Crystal  Symmetry  Case  Functional  Remark  Result
(001) Zr2N surface  P42/mnm, tetragonal  thickness t = 4.9 Å  rev-vdW-DF2  -  surface energy γ 2.3 J/m^2
Ba2SrTi3O9  Cmmm, orthorhombic  -  rSCAN  doubtful  reciprocal of the direction-averaged inverse hole effective mass 1.219 m_0